CaSiSe3 (space group Pm-3m)
functional: MACE-MPA-0 (machine-learned potential)
remark: without LO-TO splitting
highest optical phonon frequency at Γ: 147 cm^-1

zincblende AlP (space group F4̄3m)
functional: r2SCAN
remark: without LO-TO splitting
highest optical phonon frequency at Γ: 439 cm^-1
experimental value: zone-centre TO phonon 54.3 meV, or 438 cm⁻¹

orthorhombic NbHf₂Sb (space group Ama2)
functional: PET-OMAD-S (machine-learned potential)
remark: without LO-TO splitting
highest optical phonon frequency at Γ: 218 cm^-1

orthorhombic AlSc₂YN₄ (space group Pmmm)
functional: PET-OMat-S (machine-learned potential)
remark: without LO-TO splitting
highest optical phonon frequency at Γ: 630 cm^-1

orthorhombic Hf₃Pb₂BaO₉ (space group Cmmm)
functional: MACE-MPA-0 (machine-learned potential)
remark: without LO-TO splitting
highest optical phonon frequency at Γ: 759 cm^-1

monoclinic In₃WMo₂O₁₂ (space group C2/m)
functional: SevenNet-l3i5 (machine-learned potential)
remark: without LO-TO splitting
highest optical phonon frequency at Γ: 762 cm^-1

tetragonal Ru₄WTa₅ (space group P4/mmm)
functional: PET-OMat-S (machine-learned potential)
remark: without LO-TO splitting
highest optical phonon frequency at Γ: 196 cm^-1

C15Bi2O15W3 (space group P-1), at 1 GPa
functional: rVV10
remark: doubtful: the cell isn't fully relaxed; without LO-TO splitting
highest optical phonon frequency at Γ: 2048 cm^-1

tetragonal Al₂ScIn₂N₅ (space group I4̄m2)
functional: PET-OMAD-S (machine-learned potential)
remark: without LO-TO splitting
highest optical phonon frequency at Γ: 709 cm^-1

orthorhombic B₃AlN₃As (space group Pmm2)
functional: GFN1-xTB (tight binding)
remark: without LO-TO splitting
highest optical phonon frequency at Γ: 1069 cm^-1

tetragonal PbAg₈ (space group I4/mmm)
functional: PET-MAD-S 1.6 (machine-learned potential)
remark: without LO-TO splitting
highest optical phonon frequency at Γ: 140 cm^-1

rhombohedral Cd₂AsCl (space group R3m)
functional: r2SCAN
remark: without LO-TO splitting
highest optical phonon frequency at Γ: 211 cm^-1